DFT results

Tl₂CaSi₂ (P4mm, #99), (110) plane strained biaxially by +1% | GGA-PBE | volume 30 Å³ per atom